According to HISS, the (100) HfFeNiSi2 surface (#119) (d_slab = 5.5 Å) has a DOS within ~0.2 eV of EF of 0.362 states/eV per atom, a spin polarisation of the electronic states near the Fermi level of 26.35 % and a largest atomic spin magnetic moment of 2.633 Bohr magnetons.
According to mTASK, the (001) B1 plutonium antimonide surface (d_slab = 15.3 Å) has a WF of 3.6 eV.
At the DFT (r2SCAN) level, KBiTe2 (#166) shows a lattice constant a of 4.564 Å, a lattice parameter c of 24.77 Å, a theoretical density of 5.611 g/cm³, an avg. NN distance rNN of 3.262 Å and a shortest interatomic distance d_min of 3.169 Å.
At the mBEEF level, NaCd2InS4 (#121) shows a median photon energy hν for optical transitions of 6.606 eV.
At the DFT (r2SCAN) level, substitutional C on the Se site (C_Se) in Zr3Se2 (#139) (x_C = 6.25%) shows a DOS within ~0.4 eV of EF of 0.480 states/eV per atom.
At the DFT (PBEsol) level, the (100) Au4Cu3 surface (#139) (d_slab = 7.3 Å) shows a DOS within ~0.2 eV of EF of 0.318 states/eV per atom.
At the hybrid DFT (HSE06) level, a neutral interstitial C atom (C_i) in Ca2Zn3GaGe4 (#115) (30-atom host supercell, chemical potentials taken from the elemental phases) (remark: doubtful: it includes the strain energy of another functional's geometry) shows an E_f of 3.0 eV.
According to hybrid DFT (HSE06), Pt substituting for Pd (5-fold site) in Sr2Pd3AlSi4 (C222) (1 in 9) has a DOS within ~0.4 eV of EF of 0.300 states/eV per atom.
At the EAM (force field) level, NiCu4 (I4/mmm) shows an elastic modulus C44 of 83.40 GPa, a Hill-averaged Poisson ratio of 0.333, an isotropic aggregate VP of 4.947 km/s, a polycrystalline transverse sound velocity of 2.474 km/s and a θD from the mean sound velocity of 363.7 K.
At the DFT (r2SCAN) level, a neutral Ga vacancy in Mg2AuGaSe4 (I-42m) (32-atom cell, from the pure elements) shows an E_f of 3.9 eV.
At the hybrid DFT (HSE06) level, substitutional Ag on the Rh site (Ag_Rh) in Y2RhSi2 (#12) (1 in every 6 substituted) shows a DOS within ~0.4 eV of EF of 0.452 states/eV per atom.
At the DFT (r2SCAN) level, Cu5SbAs2Se8 (#1) (closely spaced impurity pair) shows a DOS within ~0.4 eV of EF of 0.413 states/eV per atom and an energy of the pair relative to the two isolated defects of -0.950 eV.
According to hybrid DFT (HSE06), MgCd2Zn3Te6 (Pmm2) has a computed largest energy gap near the Fermi level of 1.999 eV and a computed energy gap between occupied and unoccupied states of 1.999 eV.
According to DFT (PBEsol), V8Sn (#139) has a DOS within ~0.4 eV of EF of 1.220 states/eV per atom.
According to r2SCAN+D3(BJ)-ATM, S substituting for C (site 2 of 5) in SiC (P3m1) (1 in 20) (remark: doubtful: the cell, or its vacuum, may be too small for this result) has a substitutional energy of 2.6 eV.
According to DFT (PBEsol), the neutral O vacancy (Vac_O) in BaVAsO6 (#149) (supercell of 27 atoms) has a total magnetic moment per cell of 1.925 Bohr magnetons and a largest atomic spin magnetic moment of 0.496 Bohr magnetons.
According to r2SCAN+D3(BJ)-ATM+SOC, a neutral Sr antisite on the Mg site (Sr_Mg) in Sr2MgIn7 (#115) (supercell of 40 atoms) has a DOS within ~0.4 eV of EF of 0.297 states/eV per atom.
According to DFT (LDA), substitutional Br on the Se site (Br_Se) (next to 1 Cu and 3 Mn) in NaCuMnSe2 (#8) (1 in every 12 substituted) has a total magnetic moment per cell of 1 Bohr magnetons and a largest atomic spin magnetic moment of 4.186 Bohr magnetons.
According to DFT (r2SCAN), a neutral Mo antisite on the vanadium site (Mo_V) (site 1 of 2) in V2WMoS8 (#156) (36-atom host supercell, chemical potentials taken from the elemental phases) (remark: doubtful: it includes the strain energy of another functional's geometry) has an E_f of 0.5 eV.
At the PET-OMat-S (machine-learned potential) level, ZnVO3 (#63) shows a bulk modulus of 118 GPa.
According to SevenNet-l3i5 (machine-learned potential), CdSn5TeS5 (#8) has a V/N of 26 Å³ per atom.
At the hybrid DFT (HSE06) level, PbZn2CdSSe3 (#25) shows an average nearest-neighbor distance around Zn (CN = 4) of 2.480 Å.
According to DFT (r2SCAN), Sr3As2 (tristrontium diarsenide) (#71) has a formation enthalpy of -1.3 eV atom⁻¹. Measurements on Sr3As2 (phase not stated) find a formation enthalpy of -147.3 kcal/mol (298 K).
According to hybrid DFT (HSE06), Mg2La (#194) has a DOS within ~0.4 eV of EF of 0.828 states/eV per atom.